At the HSE06 level, Cd2TeSO8 [P-4m2, No. 115] (with the lattice vectors of Mg2TeSO8) (remark: doubtful) shows a hole mass (harmonic mean over directions) of 2.525 m_e.
According to optB88-vdW, C10H5ClO3 [P-1] (at 4 GPa) (remark: doubtful) has a hole mass (harmonic mean over directions) of 7.057 m_e.
According to LDA, MgSiO3 [P21/c] (+1% biaxial strain in the (100) plane) has a hole mass (harmonic mean over directions) of 5.162 m_e.
At the r2SCAN level, Rb2TaNbO6 [Imm2] (remark: doubtful) shows a hole mass (harmonic mean over directions) of 1.656 m_e.
At the PBEsol level, tetragonal CaTiO3 [I4/mcm] (remark: doubtful) shows a hole mass (harmonic mean over directions) of 1.968 m_e.
At the rVV10 level, C8H18N2Te4 [C2/m, No. 12] (-0.75% (100) biaxial strain) shows a hole mass (harmonic mean over directions) of 1.098 m_e, an energy relative to the unstrained cell of 0.027 meV/atom and a mean in-plane stress, positive in tension of -0.068 GPa.
At the PBEsol level, BaScCuSe3 [Cmcm, No. 63] shows a hole mass (harmonic mean over directions) of 0.380 m_e.
According to TASK, TlMnF3 [Pm-3m] (remark: doubtful) has a hole mass (harmonic mean over directions) of 4.714 m_e.
According to r2SCAN, AgAlGeO4 [I-4, No. 82] (-1.2% (001) biaxial strain) has a hole mass (harmonic mean over directions) of 3.495 m_e, an energy relative to the unstrained cell of 1.279 meV/atom and a mean in-plane stress, positive in tension of -1.043 GPa.
At the r2SCAN level, Ag5Se2Cl [C2/m, No. 12] (+0.8% (001) biaxial strain) shows a hole mass (harmonic mean over directions) of 0.728 m_e, an energy relative to the unstrained cell of 0.658 meV/atom and a mean in-plane stress, positive in tension of 0.639 GPa.
At the LDA level, RbBaP [F-43m, No. 216] shows a hole mass (harmonic mean over directions) of 1.031 m_e, a shear modulus (Hill average) of 10.30 GPa, a Young's modulus (Hill average) of 27.41 GPa, an elastic constant C11 of 48.44 GPa and an elastic constant C12 of 16.35 GPa.
According to r2SCAN, Cs3SbO4 [Imm2, No. 44] (remark: doubtful) has a hole mass (harmonic mean over directions) of 4.230 m_e.
According to r2SCAN, ordered Rb0.5K0.5PbP [P3m1, No. 156] (with the lattice vectors of RbKPb2As2) has a hole mass (harmonic mean over directions) of 0.529 m_e.
At the GLLB-SC level, SiO2 [P1, No. 1] (+2% strain applied along the [100] axis) (remark: doubtful) shows a hole mass (harmonic mean over directions) of 5.212 m_e.
At the rev-vdW-DF2 level, TiSOCl6 [P-1] (at 1 GPa) (remark: doubtful) shows a hole mass (harmonic mean over directions) of 2.329 m_e.
At the r2SCAN level, Mg2Ga2O5 [P63/mmc, No. 194] (with the lattice vectors of Mg2In2O5) (remark: doubtful) shows a hole mass (harmonic mean over directions) of 3.970 m_e.
According to mTASK, ordered Sr0.25Ca0.75Po [Pm-3m, No. 221] (+1.5% (110) biaxial strain) has a hole mass (harmonic mean over directions) of 0.354 m_e.
At the PBEsol level, Al4SiO8 [C2/m] (-2.4% biaxial strain in the (001) plane) shows a hole mass (harmonic mean over directions) of 4.216 m_e, an energy relative to the unstrained cell of 13.39 meV/atom and a mean in-plane stress, positive in tension of -8.724 GPa.
According to v2-sregTM, Sr4PBiS [I4mm, No. 107] (P = 2 GPa) has a hole mass (harmonic mean over directions) of 0.499 m_e.
At the LDA+U level, Ag2ScAlO4 [R-3m] (remark: doubtful) shows a hole mass (harmonic mean over directions) of 1.107 m_e.
At the rVV10 level, NiTeMoO6 [P21212, No. 18] (remark: not the ground state; doubtful) shows a hole mass (harmonic mean over directions) of 2.668 m_e.
At the mBEEF level, CsMg4SbBi2 [P4/mmm, No. 123] shows a hole mass (harmonic mean over directions) of 0.285 m_e.
At the r2SCAN+D3(BJ) level, SOCl2 [P21/m, No. 11] shows a hole mass (harmonic mean over directions) of 2.832 m_e.
According to LDA, C26H26S2 [P-1, No. 2] has a hole mass (harmonic mean over directions) of 2.060 m_e.